{"compound": "Ag3NbS4 (silver niobium sulfide)", "space_group": "P-43m, cubic", "system": "substitutional fluorine impurity at the sulfur site (FS)", "method": "HSE", "(+/0) donor level above the valence band [eV]": 1.39, "(+/0) donor level below the conduction band [eV]": 1.16, "(0/−) acceptor level above the valence band [eV]": 2.15, "(0/−) acceptor level below the conduction band [eV]": 0.41}
{"compound": "MgSiO3 ilmenite", "system": "native oxygen interstitial (O_i)", "method": "r2SCAN with HSE06 band edges", "remark": "further charges may be stable", "emission linewidth at room temperature for hole capture by the -2 charge state [eV]": 0.88}